Zr₃Y₂La₂O₁₂ (space group #148) by HSE06 → theoretical largest eigenvalue gap in the neighborhood of the Fermi level 5.787 eV, theoretical E_LUMO − E_HOMO 5.787 eV
Ru3RhCo3 (space group R3m), (11-20) surface, 5.2 Å film by vdW-DF2 → density of electronic states g(E) within roughly 0.2 eV on either side of the Fermi level 1.558 states/eV per atom, electron spin polarization in an energy window around E_F -1.64 %, max. atomic spin moment m_s 1.744 Bohr magnetons
NbW3Mo2 (space group Imma) by PET-OMat-S (machine-learned potential) → atomic volume 16 Å³/atom
ZrSn4S10 (space group C2/m), sheet, 2 layers by LDA → theoretical direct gap E_g,dir 1.094 eV
Y₃PSe₂, thin film exposing the (101̄0) face, about 14 Å thick ({211} on the underlying cubic axes), with La for the outermost Y by PBEsol → density of electronic states g(E) within roughly 0.2 eV on either side of the Fermi level 0.433 states/eV per atom
GaIn₂As₃ (space group #146), Al substitutional on Ga (site 1 of 2), 1 in 4 by HSE06 → theoretical largest eigenvalue gap in the neighborhood of the Fermi level 0.645 eV, theoretical E_LUMO − E_HOMO 0.645 eV
Al₅PSb₄ (space group #82), neutral Sb vacancy, 40-atom cell by SCAN → theoretical largest eigenvalue gap in the neighborhood of the Fermi level 0.437 eV
Cu3V2O8, (001) film, about 12 Å thick by PBEsol → E_vac − E_F 6.5 eV